Computed values

HSE predicts that a substitutional Si impurity at the Ga site (Si_Ga) (next to 2 As, 1 P and 1 Sb) in As3 Ga6 P1 Sb2 (C2) (1 in 24) has a calculated widest DOS gap near the Fermi level EF of 0.823 eV and a calculated energy gap between occupied and unoccupied states of 0.000 eV.

PET-OMat-S (machine-learned potential) predicts that Fe2 Ni3 Pt5 (C2/m) has a formation energy per atom of -0.20 eV/atom.

HSE gives calcium tungsten oxide (C2/c) a calculated widest DOS gap near the Fermi level EF of 5.828 eV and a calculated energy gap between occupied and unoccupied states of 5.828 eV.

r2SCAN+D3(BJ)-ATM predicts that a substitutional Sr impurity at the K site (Sr_K) in F6 Ga1 K2 Li1 (Fm3̄m) (1 in 6) has a calculated widest DOS gap near the Fermi level EF of 5.287 eV and a calculated energy gap between occupied and unoccupied states of 0.310 eV.

mBJ gives spinel ZnSc₂Se₄ a directional harmonic mean hole mass ⟨1/mh*⟩⁻¹ of 0.441 m₀.

r²SCAN gives C4 Nb5 Ta3 (P3m1) a unit-cell edge length a of 3.125 Å and a cell parameter along the c axis of 19.87 Å.

r²SCAN predicts that a two-dimensional (2D) nanosheet of Hf2 Se4 Te6 Zr3 (Cm) (1 layer) has a work function of 4.94 eV.

mBEEF gives a slab cut parallel to the (110) plane of Ir1 Sr2 (about 8 Å thick, with Co for the outermost Ir) (remark: doubtful) a work function of 2.75 eV.

MACE-MPA-0 (machine-learned potential) predicts that Al1 Hf3 Ru4 (Pmmm) has a VRH shear modulus G of 105.8 GPa, a Young's modulus E in the Hill approximation of 272.1 GPa, a VRH Poisson's ratio of 0.286, a longitudinal wave speed cL in a polycrystal of 5.327 km/s, a polycrystalline transverse sound velocity of 2.918 km/s and an elastic-constant Debye temperature TD of 383.2 K.

BEEF-vdW gives In substituting for Ag (site 3 of 3) in Ba6Ag5Ga (C2/m) (1 in 10) (remark: doubtful: it includes the strain energy of another functional's geometry) a ΔE_sub of -0.25 eV.

r²SCAN predicts that the (112̄0) surface of O6 Ru1 Te1 Tl1 (P312) (5.3 Å film) has an electronic density of states near the Fermi level (within about 0.2 eV) of 0.238 states/eV per atom, a spin polarization near EF of 36.63 % and a maximum site-projected spin moment of 0.468 μ_B.

GGA-PBEsol predicts that Ge1 Ni2 Y1 (P6₃/mmc) has a bulk modulus K of 104 GPa.

r2SCAN+rVV10+SOC gives the (100) surface of BaAg3Sn (I4mm) (9.9 Å film) an electronic density of states near the Fermi level (within about 0.2 eV) of 0.575 states/eV per atom.

DFT-LDA gives Al3 Cu2 La3 (P2₁/m) an electronic density of states near the Fermi level (within about 0.4 eV) of 0.769 states/eV per atom.

EAM (force field) predicts that the (100) surface of Fe4 Ni1 Pd2 Pt2 (C2/m) (10.7 Å film) has a surface energy γ of 2.17 J/m2.

GGA-PBEsol predicts that the (110) surface of Ga2 Ir3 Zn1 (P4/mmm) (8.5 Å film) has a calculated energy band gap of 0.00 eV.

SG4 predicts that a neutral Ge antisite on the Sn site (Ge_Sn) in C1 Ge2 Sn1 (P6̄m2) (32-atom cell) has a calculated energy gap between occupied and unoccupied states of 0.000 eV.

HSE predicts that Y4Cd2MgZnAs4O4 (I-42m) has a density of 5.831 g/cc, a nearest-neighbor distance averaged over all atoms of 2.460 Å, a unit-cell edge length a of 5.708 Å, a cell parameter along the c axis of 18.07 Å, a mean Zn–neighbor distance (8 nearest neighbors) of 2.752 Å and a mean Mg–neighbor distance (8 nearest neighbors) of 2.773 Å.

r²SCAN predicts that the (010) surface of Sc4CP2 (Pbam) (15.5 Å film) has a nearest-neighbor distance averaged over all atoms of 2.374 Å, a separation of the film's two opposite outermost atomic planes of 14.44 Å and a shortest interatomic distance of 2.205 Å.

HSE predicts that a substitutional Ba impurity at the K site (Ba_K) in KBOC (R3m) (1 in 9) has a unit-cell edge length a of 10.12 Å, a cell parameter along the c axis of 8.893 Å, an average bond length at the dopant site (6 nearest neighbors) of 2.812 Å and a volume change per atom of -0.063 %.

r²SCAN gives a neutral interstitial H atom (Hᵢ) in Ba2 Cu1 O6 Te1 (I4/mmm) (30-atom cell, from the pure elements) (remark: doubtful: it includes the strain energy of another functional's geometry) a defect formation energy of -0.12 eV.

r²SCAN gives Co2 Cu3 Pt4 (C2/m) a density of 15.01 g/cc, a nearest-neighbor distance averaged over all atoms of 2.607 Å, a unit-cell edge length a of 8.333 Å, a b of 3.758 Å, a cell parameter along the c axis of 8.021 Å and a ∠(a, c) of the conventional cell of 106.5 °.

N12-SX gives Hf2 Sc1 Si2 (P4/mbm) an electronic density of states near the Fermi level (within about 0.4 eV) of 0.572 states/eV per atom.

HSE gives a substitutional Si impurity at the In site (Si_In) (next to 2 N) in As1 In4 N3 (Pmm2) (1 in 16) an electronic density of states near the Fermi level (within about 0.4 eV) of 0.063 states/eV per atom.